Simulation summary

## Ba2NSbZn in P4/mmm, #123
DFT (r2SCAN) results
elastic constant C44: 25.00 GPa
Poisson's ratio (Hill average): 0.248
longitudinal speed of sound in a polycrystal: 3.766 km/s
transverse speed of sound in a polycrystal: 2.180 km/s
elastic Debye temperature: 235.6 K

## As4GeMg2Si in I-42m, #121
PET-MAD-S 1.6 (machine-learned potential) results
elastic constant C44: 36.61 GPa
Poisson's ratio (Hill average): 0.283

## Ge2SiSn2 in R3m, #160
PET-OMat-S (machine-learned potential) results
elastic constant C44: 27.76 GPa
highest zone-centre vibration of the computed cell: 358.1 cm⁻¹
energy of mixing from Sn2Si3 and Sn2Ge3 in the R3m structure: 5.405 meV/atom
Poisson's ratio (Hill average): 0.237
Vickers hardness (empirical estimate): 4.722 GPa
longitudinal speed of sound in a polycrystal: 4.306 km/s

## Nb2Mo3 in I4/mmm
SevenNet-0 (machine-learned potential) results
elastic constant C44: 36.63 GPa
Poisson's ratio (Hill average): 0.424
longitudinal speed of sound in a polycrystal: 5.425 km/s
transverse speed of sound in a polycrystal: 1.969 km/s
elastic Debye temperature: 259.7 K
observed: Nb0.4Mo0.6 (alloy, bcc, Im-3m): Debye temperature = 429 K (calorimetric)

## Hg3S3TeZn in R3m, #160
Stillinger-Weber (force field) results
elastic constant C44: 21.88 GPa
Poisson's ratio (Hill average): 0.342
longitudinal speed of sound in a polycrystal: 3.666 km/s
transverse speed of sound in a polycrystal: 1.799 km/s
elastic Debye temperature: 203.7 K

## chalcopyrite silver aluminum ditelluride
DFT (r2SCAN) results
elastic constant C44: 24.32 GPa
Poisson's ratio (Hill average): 0.333
longitudinal speed of sound in a polycrystal: 3.671 km/s
transverse speed of sound in a polycrystal: 1.836 km/s
elastic Debye temperature: 195.9 K

## AlGa3P3Sb in R3m, #160
PET-OMat-S (machine-learned potential) results
elastic constant C44: 35.51 GPa
Poisson's ratio (Hill average): 0.252
Vickers hardness (empirical estimate): 5.685 GPa
longitudinal speed of sound in a polycrystal: 5.286 km/s
transverse speed of sound in a polycrystal: 3.043 km/s
elastic Debye temperature: 353.7 K

## GaIn6Sb7 in R3m, #160
PET-MAD-S 1.6 (machine-learned potential) results
elastic constant C44: 19.28 GPa
Poisson's ratio (Hill average): 0.289
Vickers hardness (empirical estimate): 3.279 GPa
longitudinal speed of sound in a polycrystal: 3.614 km/s
transverse speed of sound in a polycrystal: 1.969 km/s
elastic Debye temperature: 201.6 K

## MgTl2Se4 in R-3m
DFT (LDA) results
elastic constant C44: 10.79 GPa
Poisson's ratio (Hill average): 0.358

## Cd2Hg2SSe3 in P3m1
Stillinger-Weber (force field) results
elastic constant C44: 23.33 GPa
Poisson's ratio (Hill average): 0.295
longitudinal speed of sound in a polycrystal: 3.623 km/s
transverse speed of sound in a polycrystal: 1.955 km/s
elastic Debye temperature: 216.1 K

## Ca4PbTe5 in I4/mmm, #139
PET-OMAD-S (machine-learned potential) results
elastic constant C44: 15.57 GPa
Poisson's ratio (Hill average): 0.253
longitudinal speed of sound in a polycrystal: 3.711 km/s
transverse speed of sound in a polycrystal: 2.134 km/s
elastic Debye temperature: 222.9 K

## Ba2O4V in I4/mmm, #139
PET-OMat-S (machine-learned potential) results
elastic constant C44: 33.76 GPa
Poisson's ratio (Hill average): 0.280
longitudinal speed of sound in a polycrystal: 5.072 km/s
transverse speed of sound in a polycrystal: 2.804 km/s
elastic Debye temperature: 370.6 K

## TiCu2Zn in F-43m
DFT-PBEsol results
elastic constant C44: 106.9 GPa
Drude plasma energy (mean over directions): 3.692 eV
resistivity times mean free path, ρλ (mean over directions): 14.70 10⁻¹⁶ Ω m²
Poisson's ratio (Hill average): 0.340

## C2NbSi2Zr3 in P3m1, #156
PET-OMat-S (machine-learned potential) results
elastic constant C44: 111.5 GPa
Poisson's ratio (Hill average): 0.260
longitudinal speed of sound in a polycrystal: 6.800 km/s
transverse speed of sound in a polycrystal: 3.873 km/s
elastic Debye temperature: 512.1 K

## BaSnSr in F-43m, #216
DFT (r2SCAN) results
elastic constant C44: 10.46 GPa
Poisson's ratio (Hill average): 0.267
longitudinal speed of sound in a polycrystal: 3.189 km/s
transverse speed of sound in a polycrystal: 1.799 km/s
elastic Debye temperature: 165.7 K

## La2ScY in P4/mmm, #123
hybrid DFT (HSE06) results
remark: doubtful: the cell is unstable against strain in DFT
elastic constant C44: 41.44 GPa
Poisson's ratio (Hill average): 0.224
longitudinal speed of sound in a polycrystal: 3.692 km/s
transverse speed of sound in a polycrystal: 2.203 km/s
elastic Debye temperature: 223.8 K